DFT results

Formula & Symmetry & Case & measured & Theory & Remark & Electron effective mass m* [m₀] \\
\hline
KAlZr2O6 & Amm2, no. 38 & - & - & PBE & - & 0.64 \\
In2AlP2As & P3m1, no. 156 & - & - & optB88-vdW & - & 0.05 \\
Y3Si6N11 & P4bm & - & - & PBEsol & doubtful & 1.93 \\
CdGeSi2O7 & C2 & - & - & PBEsol & - & 0.36 \\
Sr2HfTiO6 & Amm2, no. 38 & - & - & LDA & doubtful & 1.58 \\
chalcopyrite magnesium silicon nitride & - & uniaxial strain ε = -1% along [001] & - & PBEsol & - & 0.42 \\
alpha-tin monosulfide & - & uniaxial strain ε = +1% along [001] & unstrained SnS (orthorhombic, Pnma): electron mass = 0.45 m_e (density-of-states) & revPBE & - & 0.20 \\
RbScO2 & P6_3/mmc, no. 194 & -4.5% (0001) biaxial strain & - & r2SCAN & - & 0.58 \\
Cs2Tl2Br3Cl3 & Fmm2 & +1.6% uniaxial strain along [010] & - & r2SCAN+D4 & - & 0.29 \\
CdAgPO4 & Cmcm, no. 63 & -0.5% (001) biaxial strain & - & PBE & - & 0.33 \\
cesium hexafluoroarsenate & R-3, no. 148 & - & - & PBE & - & 0.86 \\
MgSnS2 & P4/nmm & at 6 GPa & - & GLLB-SC & - & 0.55 \\
ZnBi2PbO6 & R3, no. 146 & - & - & LDA & - & 2.56 \\
Bi4S3Te3 & - & 2D form, in-plane uniaxial ε = +2%, ⊥ shortest lattice translation & - & PBE & - & 0.12 \\
Cd3SSe2 & Cm & -1.5% uniaxial strain along [001] & - & r2SCAN & - & 0.12 \\
gallium telluride & - & 2D form & - & r2SCAN & - & 0.28 \\